Computed values

[PET-OMAD-S (machine-learned potential)] CsRbPtH4 (space group I-4m2), uniaxial strain ε = -1% along [100]: volume per atom = 22 Å³ per atom
[DFT-PBEsol] ordered Al0.75Ga0.25O (space group C2), (001) plane strained biaxially by +2%, remaining dimensions unchanged (remark: doubtful): CBM effective mass = 0.89 mₑ